Simulation summary

| compound | method | interfacial separation [Å] |
|---|---|---|
| Zr(0001) in contact with Ta-ended ε-Fe2N-structured Ta2N(0001) | r²SCAN+rVV10 | 2.39 |